crystal, case, functional, remark, result
TiN(100) (clean surface), "reaction MoO2Cl2 → MoO2Cl* + Cl* at a full inhibitor layer of 2,2,6,6-tetramethyl-3,5-heptanedione (enol) (bound by Hthd → C11H19O2* + ½ H2; 1.7 per nm²), 1.78 nm² periodic slab, gas held at 10 Pa", transition-state theory on r2SCAN+rVV10, "not checked against measurements; from a constrained structure, not a true saddle; its electronic state is in doubt; the adsorbed precursor is ionized, so this holds only at about one per cell; the rate leaves out the wait in a deeper state, so may be far too fast; the top may be a constrained point on the way into the layer; with estimated vibrations", "log10 of the net rate per site in s⁻¹ at 250 °C, ignoring competing reactions 4.2; log10 of the net rate per site in s⁻¹ at 400 °C, ignoring competing reactions 4.2; log10 of the net rate per site in s⁻¹ at 550 °C, ignoring competing reactions 4.1"
a-HfO2 slab with 6.7 surface OH per nm², "reaction Hf(NEtMe)4 → Hf(NEtMe)3* + NEtMe* (Hf(NEtMe)4 = tetrakis(ethylmethylamido)hafnium), lateral cell area: 1.19 nm²", r2SCAN+rVV10, one patch of a glass that a learned potential made, Bader partial charge on the reacting O atom in the transition-state structure -1.33 e; Bader partial charge on the reacting N atom in the transition-state structure -1.24 e
amorphous SiO2 with 4.1 OH per nm², "reaction [C4H12NSi]* + Mo(MeCp)(CO)2(NO) → [C4H12NSi]Mo(MeCp)(CO)(NO)* + CO (Mo(MeCp)(CO)2(NO) = dicarbonyl(methylcyclopentadienyl)(nitrosyl)molybdenum) at a full inhibitor layer of bis(dimethylamino)dimethylsilane (bound by SiMe2(NMe2)2 + H* → SiC4H12N* + C2H7N; 2.1 per nm²), less one molecule per cell,, 1.45 nm² cell", ωB97M-V//r2SCAN+rVV10, not checked against measurements; an unconfirmed saddle; one patch of a glass that a learned potential made; the reference layer relaxed to a lower form; the slab has a lower form, saddle-point energy relative to the isolated reactants 1.30 eV; activation barrier from the adsorbed state 2.18 eV
bare Ru(0001), "tricarbonyl(trimethylenemethane)ruthenium adsorbed on a full inhibitor layer of (3-aminopropyl)triethoxysilane (bound by APTES → SiC9H22NO3* + ½ H2; 1.3 per nm²), less one molecule per cell,, 1.57 nm² cell", rev-vdW-DF2//r2SCAN+rVV10, not checked against measurements, molecular adsorption energy (negative if bound) -0.84 eV